Calculated properties

Compound & System & Method & Remark & Result \\
\hline
amorphous As2Se3 & reaction Se-Se + HF → Se-F + H-Se of one molecule with one Se-Se bond, at one 2.35 Å bond picked for a low transition state, with the attacked Se bonded to 1 Se and 1 As, and the leaving Se to 1 Se and 1 As at an angle of 92° to the bond & transition-state theory on r²SCAN+rVV10 & not checked against measurements; a learned potential made the glass; other bonds change too; the highest of 2 saddles; the attacked bond doesn't fully break; a higher saddle may lie on the way; no tunnelling or back reaction & log10 prefactor (s⁻¹, incl. ZPE term, 900 °C) 12.7 \\
GeS2 in the amorphous state & reaction S-S + H2 → S-H + H-S of one molecule with one S-S bond, at one 2.05 Å bond picked for a low transition state and as typical, with the attacked S bonded to 1 S and 1 Ge, and the leaving S to 1 S and 1 Ge at an angle of 100° to the bond & transition-state theory on r²SCAN+rVV10 & not checked against measurements; a learned potential made the glass; other bonds change too; no tunnelling or back reaction & log10 prefactor (s⁻¹, incl. ZPE term, 25 °C) 11.8; log10 of the first-order rate constant in s⁻¹ at 400 °C for a molecule adjacent to the bond -3.1; log10 prefactor (s⁻¹, incl. ZPE term, 400 °C) 11.5; log10 of the first-order rate constant in s⁻¹ at 900 °C for a molecule adjacent to the bond 2.9; log10 prefactor (s⁻¹, incl. ZPE term, 900 °C) 11.3 \\